Relaxed structures from a DFT study of C on O's site next to F on O's site in In2O3 (Ia-3)

They can include metastable forms, forms that only their symmetry keeps from distorting, and reference structures, such as a clean host or a free molecule. Many lattices were held, and may come from another functional. Learned potentials proposed many of the starting structures, and made any amorphous part.

A supercell with the defect (1 C, 1 F, 32 In and 46 O atoms, charge -1), relaxed in r2SCAN:
80
Lattice="0 10.157 0 0 0 -10.157 -10.157 0 0" pbc="T T T"
In -2.512 2.189 -10.153
In -7.613 2.903 -10.152
In -10.153 5.084 -10.146
In -5.073 5.072 -10.143
In -2.513 7.25 -10.145
In -7.707 7.909 -10.147
In -4.991 10.148 -10.081
O -6.48 1.318 -9.197
O -3.651 3.726 -9.181
O -1.473 8.788 -9.15
O -8.721 6.356 -9.132
O -6.06 8.707 -8.909
O -0.944 1.376 -8.84
O -9.197 3.64 -8.808
O -4.106 6.491 -8.807
O -3.71 0.987 -8.696
O -6.418 4.099 -8.724
O -1.339 6.024 -8.702
O -8.849 9.156 -8.56
In -5.082 2.534 -7.955
In -0.013 7.603 -7.933
In -7.976 5.051 -7.595
In -2.883 5.069 -7.603
In -2.179 10.134 -7.619
In -7.29 10.153 -7.617
In -0.01 2.527 -7.291
In -5.078 7.617 -7.294
O -8.818 1.012 -6.514
O -1.351 4.096 -6.491
O -6.415 6.034 -6.515
O -3.753 9.189 -6.511
O -6.052 1.422 -6.414
O -4.119 3.646 -6.413
O -9.212 6.467 -6.42
O -1.005 8.715 -6.416
O -1.45 1.344 -6.063
O -6.469 8.799 -6.094
O -8.741 3.737 -6.039
O -3.654 6.413 -6.036
In -0.021 0.005 -5.114
In -7.637 2.2 -5.077
In -2.547 2.874 -5.066
In -5.083 5.068 -5.079
In -0.005 5.076 -5.068
In -7.633 7.268 -5.12
In -2.534 7.962 -5.074
In -5.099 10.144 -5.077
O -8.754 8.828 -4.336
O -3.691 1.34 -4.107
O -6.502 3.731 -4.104
O -1.407 6.435 -4.085
O -9.232 1.471 -3.778
O -6.033 6.506 -3.755
O -0.978 3.651 -3.732
O -8.791 6.026 -3.699
O -4.119 8.724 -3.738
O -1.376 9.215 -3.691
O -6.466 0.949 -3.647
O -3.74 4.105 -3.645
In -5.103 2.527 -2.872
In -10.115 7.635 -2.85
In -8.064 0.005 -2.603
In -2.881 0.003 -2.54
In -7.272 5.119 -2.534
In -2.171 5.061 -2.534
In -10.146 2.56 -2.177
In -4.97 7.523 -2.227
F -6.131 9.314 -1.607
O -1.383 1.013 -1.446
O -8.806 4.186 -1.421
O -3.713 5.994 -1.409
C -9.071 8.748 -1.374
O -4.136 1.409 -1.319
O -6.042 3.677 -1.341
O -1.01 6.45 -1.321
O -8.742 1.47 -0.961
O -6.416 6.474 -0.971
O -3.645 8.786 -0.965
O -1.415 3.734 -0.947
In -10.136 10.088 -0.057

A supercell with the defect (1 C, 1 F, 32 In and 46 O atoms, charge -1), relaxed in HSE06:
80
Lattice="0 10.157 0 0 0 -10.157 -10.157 0 0" pbc="T T T"
In -2.511 2.189 -10.153
In -7.612 2.905 -10.151
In -7.714 7.907 -10.15
In -10.152 5.084 -10.143
In -5.071 5.072 -10.143
In -2.51 7.249 -10.144
In -4.986 10.148 -10.077
O -6.474 1.319 -9.187
O -3.65 3.725 -9.173
O -8.72 6.355 -9.131
O -1.475 8.786 -9.147
O -6.064 8.706 -8.911
O -0.949 1.371 -8.842
O -9.191 3.641 -8.806
O -4.099 6.487 -8.807
O -3.71 0.991 -8.694
O -6.415 4.094 -8.724
O -1.335 6.028 -8.697
O -8.848 9.151 -8.561
In -5.082 2.533 -7.95
In -0.01 7.605 -7.931
In -7.973 5.051 -7.596
In -2.878 5.067 -7.601
In -2.181 10.129 -7.62
In -7.294 10.151 -7.617
In -0.011 2.524 -7.294
In -5.076 7.614 -7.296
O -8.822 1.016 -6.515
O -1.349 4.086 -6.487
O -6.413 6.04 -6.513
O -3.755 9.18 -6.511
O -6.059 1.419 -6.413
O -4.114 3.646 -6.411
O -9.206 6.462 -6.423
O -1.011 8.713 -6.418
O -1.454 1.342 -6.07
O -6.466 8.8 -6.099
O -8.741 3.737 -6.046
O -3.652 6.409 -6.04
In -0.024 0.004 -5.118
In -7.639 2.202 -5.078
In -2.549 2.87 -5.064
In -5.083 5.067 -5.077
In -0.003 5.076 -5.068
In -7.634 7.27 -5.122
In -2.532 7.957 -5.074
In -5.101 10.141 -5.076
O -8.756 8.831 -4.342
O -3.7 1.339 -4.101
O -6.5 3.73 -4.098
O -1.4 6.435 -4.078
O -9.234 1.476 -3.781
O -6.035 6.503 -3.754
O -0.984 3.654 -3.732
O -8.787 6.031 -3.706
O -4.115 8.722 -3.739
O -1.381 9.213 -3.699
O -6.472 0.954 -3.649
O -3.741 4.098 -3.644
In -5.107 2.525 -2.867
In -10.112 7.636 -2.845
In -8.076 0.015 -2.609
In -2.879 0.002 -2.543
In -7.272 5.122 -2.535
In -2.172 5.06 -2.532
In -10.148 2.566 -2.176
In -4.968 7.524 -2.227
F -6.123 9.325 -1.602
O -1.385 1.018 -1.451
O -8.807 4.195 -1.419
O -3.714 5.997 -1.408
C -9.068 8.757 -1.379
O -4.13 1.408 -1.317
O -6.047 3.681 -1.339
O -1.015 6.441 -1.315
O -8.747 1.486 -0.966
O -6.411 6.477 -0.978
O -3.641 8.786 -0.97
O -1.413 3.732 -0.949
In -10.138 10.088 -0.063

A supercell with the defect (1 C, 1 F, 32 In and 46 O atoms, charge -1), relaxed in PBEsol:
80
Lattice="0 10.157 0 0 0 -10.157 -10.157 0 0" pbc="T T T"
In -2.512 2.188 -10.152
In -7.612 2.903 -10.153
In -7.709 7.911 -10.153
In -10.151 5.084 -10.143
In -5.072 5.071 -10.141
In -2.511 7.247 -10.143
In -4.989 10.146 -10.079
O -6.474 1.318 -9.194
O -3.651 3.725 -9.176
O -1.47 8.788 -9.151
O -8.722 6.359 -9.132
O -6.065 8.704 -8.91
O -0.945 1.371 -8.841
O -9.194 3.641 -8.807
O -4.102 6.488 -8.805
O -3.709 0.99 -8.694
O -6.418 4.097 -8.725
O -1.337 6.025 -8.701
O -8.849 9.158 -8.575
In -5.083 2.533 -7.954
In -0.01 7.604 -7.935
In -7.976 5.05 -7.595
In -2.882 5.068 -7.601
In -2.179 10.131 -7.619
In -7.29 10.151 -7.62
In -0.011 2.525 -7.291
In -5.077 7.616 -7.294
O -8.819 1.01 -6.515
O -1.35 4.091 -6.486
O -6.415 6.036 -6.514
O -3.754 9.185 -6.508
O -6.057 1.419 -6.415
O -4.117 3.647 -6.412
O -9.21 6.464 -6.422
O -1.006 8.715 -6.416
O -1.452 1.344 -6.068
O -6.471 8.799 -6.096
O -8.745 3.736 -6.042
O -3.656 6.413 -6.037
In -0.023 0.007 -5.117
In -7.638 2.2 -5.079
In -2.549 2.874 -5.064
In -5.083 5.068 -5.077
In -0.005 5.075 -5.066
In -7.634 7.267 -5.121
In -2.534 7.961 -5.073
In -5.101 10.143 -5.077
O -8.759 8.826 -4.33
O -3.696 1.34 -4.104
O -6.501 3.731 -4.101
O -1.403 6.437 -4.081
O -9.236 1.474 -3.78
O -6.036 6.506 -3.754
O -6.468 0.953 -3.652
O -0.981 3.652 -3.731
O -8.792 6.033 -3.697
O -4.116 8.726 -3.736
O -1.374 9.213 -3.69
O -3.74 4.102 -3.644
In -5.104 2.526 -2.871
In -10.115 7.64 -2.854
In -8.068 0.011 -2.61
In -2.882 0.004 -2.54
In -7.269 5.118 -2.534
In -2.169 5.06 -2.533
In -10.145 2.563 -2.174
In -4.968 7.523 -2.224
F -6.137 9.321 -1.609
O -1.38 1.014 -1.446
O -8.805 4.185 -1.418
O -3.71 5.993 -1.404
C -9.07 8.757 -1.376
O -4.133 1.406 -1.319
O -6.044 3.679 -1.341
O -1.004 6.453 -1.321
O -8.74 1.464 -0.963
O -6.415 6.475 -0.974
O -3.645 8.785 -0.967
O -1.412 3.735 -0.946
In -10.141 10.088 -0.06

A supercell with the defect (1 C, 1 F, 32 In and 46 O atoms, charge -1), relaxed in RPBE:
80
Lattice="0 10.157 0 0 0 -10.157 -10.157 0 0" pbc="T T T"
In -2.51 2.187 -10.151
In -7.61 2.902 -10.152
In -10.148 5.086 -10.144
In -5.073 5.071 -10.138
In -2.51 7.242 -10.145
In -4.983 10.142 -10.073
O -6.483 1.311 -9.202
O -3.639 3.731 -9.179
O -1.482 8.793 -9.16
O -8.704 6.355 -9.139
O -6.061 8.691 -8.916
O -0.937 1.379 -8.848
O -9.197 3.631 -8.813
O -4.104 6.5 -8.811
O -3.711 0.989 -8.679
O -6.412 4.101 -8.712
O -1.33 6.019 -8.692
O -8.857 9.169 -8.569
In -5.082 2.534 -7.954
In -0.009 7.604 -7.942
In -7.977 5.049 -7.594
In -2.884 5.068 -7.6
In -2.174 10.131 -7.618
In -7.289 10.155 -7.622
In -0.014 2.526 -7.291
In -5.078 7.617 -7.294
O -8.824 1.008 -6.524
O -1.346 4.094 -6.497
O -6.408 6.031 -6.525
O -3.759 9.191 -6.519
O -6.053 1.432 -6.409
O -4.122 3.637 -6.404
O -9.215 6.473 -6.419
O -0.999 8.703 -6.413
O -1.464 1.339 -6.062
O -6.48 8.804 -6.095
O -8.736 3.741 -6.035
O -3.646 6.407 -6.032
In -0.024 0.009 -5.115
In -7.638 2.198 -5.075
In -2.551 2.875 -5.062
In -5.085 5.068 -5.076
In -0.008 5.075 -5.067
In -7.634 7.265 -5.122
In -2.535 7.962 -5.074
In -5.103 10.143 -5.077
O -8.741 8.838 -4.335
O -3.688 1.335 -4.107
O -6.515 3.739 -4.101
O -1.416 6.43 -4.086
O -9.242 1.483 -3.783
O -6.035 6.522 -3.762
O -0.977 3.639 -3.736
O -8.799 6.029 -3.689
O -4.121 8.718 -3.743
O -1.368 9.214 -3.68
O -6.465 0.949 -3.64
O -3.749 4.106 -3.631
In -5.107 2.524 -2.869
In -10.113 7.64 -2.853
In -8.071 0.003 -2.603
In -2.883 0.004 -2.54
In -7.269 5.123 -2.532
In -2.166 5.057 -2.535
In -10.141 2.561 -2.171
In -4.966 7.521 -2.224
F -6.138 9.33 -1.62
O -1.374 1.011 -1.457
O -8.81 4.187 -1.43
O -3.713 5.984 -1.412
C -9.078 8.743 -1.376
O -4.137 1.418 -1.309
O -6.04 3.672 -1.334
O -0.998 6.462 -1.321
O -8.726 1.453 -0.96
O -6.422 6.474 -0.97
O -3.636 8.788 -0.965
O -1.421 3.74 -0.94
In -10.14 10.081 -0.067
In -7.708 7.92 -0.002
